Q: What does r2SCAN+rVV10 give for NbHS2 [R3m]?
A: The volume is 15.1 Å³/atom.

Q: What does r2SCAN+rVV10 give for Na3LiU2Se6 [C2/m]?
A: The sizes of spin moments (with spin-orbit coupling, U) is 1.88 μB and the net spin moment (with spin-orbit coupling) is 3.78 μB per formula unit.

Task: estimate the r²SCAN result for NbRh2Au [Pmmn].
Answer: volume 15.4 Å³/atom

Q: What does r²SCAN give for WMoO6 [Amm2]?
A: The distance to the next valence band is 0.01 eV.

Q: What does r²SCAN give for Ag2GeS3 [Imm2]?
A: The bulk modulus is 58 GPa.

Task: estimate the r2SCAN+rVV10 result for C14H18F6N2O2 [P-1].
Answer: elastic constant (C11) 20.7 GPa, elastic constant (C12) 7.8 GPa, elastic constant (C13) 9.8 GPa, elastic constant (C22) 31.5 GPa, elastic constant (C23) 17.2 GPa and elastic constant (C33) 22.9 GPa

Task: estimate the r²SCAN result for La8Ge5Bi [I-4] (remark: metallic, and in good metals electrons carry most of the heat).
Answer: bulk over shear modulus 1.79, longitudinal sound speed 3.70 km/s, transverse sound speed 2.09 km/s, mean sound speed 2.33 km/s, Debye temperature 222 K and minimum lattice thermal conductivity 0.45 W/(m K)

Q: What does r2SCAN+rVV10 give for Rb2PaU2S6 [C2/m]?
A: The mean electron mass is 0.80 m_e.